First-principles data

Q: What does hybrid DFT (HSE06) give for Y5GaS9 (yttrium gallium sulfide) [P-1]?
A: The calculated direct band gap is 2.85 eV and the calculated fundamental gap including spin–orbit effects is 2.81 eV.

Task: estimate the DFT (r2SCAN) result for LaPd3Si (lanthanum palladium silicide) [Imma].
Answer: La-5d N(E_F) per eV per La atom 0.58, La-4f N(E_F) per eV per La atom 0.054, Pd-4d N(E_F) per eV per Pd atom 0.23 and Si-3p N(E_F) per eV per Si atom 0.64